DFT results

## the aqueous oxidation of the Si-Si bond of Si(OH)3-SiH2OH (a cluster model of silicon) by H2O2, 3 further explicit waters, etchant at 1 mol/L, multistep oxidation
r²SCAN-D4/SMD//B3LYP-D4 results
remark: this method missed its lab check
Gibbs energy of activation at 25 °C taken as the largest increase from the reactants or any preceding minimum: 57.9 kJ/mol
base-10 logarithm of the per-bond Eyring rate in s⁻¹ at 25 °C and an etchant concentration of 1 mol L⁻¹: 2.6